Computed values

GFN1-xTB (tight binding) predicts that Mo3S8V (P6_3/mmc) (remark: doubtful: it relaxed to a cell whose proportions differ from the given one's by over 8%) has a mean atomic volume of 17 A^3/atom.
rMS-RPBEl predicts that ScMn3Au12 (P4/mmm) (remark: not the ground state) has a total magnetic moment per atom of 0.9 μB per atom.